First-principles data

| Formula | Case | Theory | DOS within ~0.2 eV of E_F [states/eV per atom] | Spin polarisation in the vicinity of the Fermi level [%] | Maximum spin magnetic moment on a single atom [Bohr magnetons] |
|---|---|---|---|---|---|
| Fe | (0001) film, about 8 Å thick, with Ag for the outermost Fe | HSE06 | 0.378 | -53.19 | 2.908 |